First-principles data

1. Zn₂AlO₂N (space group Cmc2₁): DFT-r2SCAN computed minimum vertical gap between the valence and conduction bands 2.30 eV
2. LaPtO3 (space group Pbcm), at 300 K: DFT-r2SCAN grain-interior phonon thermal conductivity parallel to a at 100 nm grain size 2.2 W m⁻¹ K⁻¹, single-grain lattice thermal conductivity κ_l (b axis, 100 nm grain) 2.8 W m⁻¹ K⁻¹, c-axis κ_ph within one 100 nm crystallite 4.7 W m⁻¹ K⁻¹
3. Ca2InIrO6 (space group P21/c): DFT-HSE06 ion-clamped dielectric constant 5.14, refractive index n 2.27, optical birefringence 0.101, optical reflectivity at photon energies below E_g 0.151, optical polarizability 16.9 Å³ per formula unit
4. NaFePO4 (space group Pnma), at 300 K: r²SCAN+U frequency ω at which the normalized cumulative κ_L of 100 nm grains reaches 50% 88 cm^-1, frequency ω at which the normalized cumulative κ_L of 100 nm grains reaches 90% 260 cm^-1
5. MgV₂O₄ (space group I4₁/a), inner-shell 2p3/2 electrons of Mg atoms: DFT-HSE06 binding energy with respect to the top of the valence band 48.58 eV
6. Ca₂ZnN₂ (space group I4/mmm): DFT-r2SCAN (remark: without LO-TO splitting) highest optical phonon frequency at Γ 690 cm^-1
7. hardystonite (Ca₂ZnSi₂O₇): DFT-r2SCAN (remark: signs depend on the cell's orientation) ionic Pockels tensor component r41^ion 0.52 pm/V, ionic Pockels tensor component r63^ion 0.13 pm/V
8. 21H-SiC (space group P3m1): DFT-r2SCAN Raman shift of the strongest line 791 cm^-1, percentage contribution of the strongest mode to the total integrated Raman intensity 31, absolute Raman scattering efficiency of the strongest line 46 ×10⁻⁹ per cm per sr, sum of the scattering efficiencies of all Raman lines 150 ×10⁻⁹ per cm per sr, average electronic dielectric constant 6.60 [expt.: SiC (phase not stated): electronic permittivity = 6.7 (table mostly at 300 K)]